Simulation summary

formula, case, functional, remark, "log10 of the site-normalised net rate (s⁻¹) at 150 °C, parallel reactions not considered", "log10 of the site-normalised net rate (s⁻¹) at 250 °C, parallel reactions not considered", "log10 of the site-normalised net rate (s⁻¹) at 350 °C, parallel reactions not considered", "log10 of the site-normalised net rate (s⁻¹) at 450 °C, parallel reactions not considered"
"methylated amorphous SiO2 (a model of SiOCH), with 2.8 Si-CH3 and 1.4 OH per nm²", "reaction O-H* + HfCp2Cl2 → O-Hf(C5H5)Cl2* + CpH (HfCp2Cl2 = dichlorobis(cyclopentadienyl)hafnium), 1.45 nm² cell, gas at 10 Pa", transition-state theory on optB88-vdW//r²SCAN+rVV10, r2SCAN+rVV10 missed its lab check on sticking probabilities; a lower path may exist; one patch of a glass that a learned potential made; the slab may have a lower form; with estimated vibrations, -3.5, -3.3, -3.2, -3.1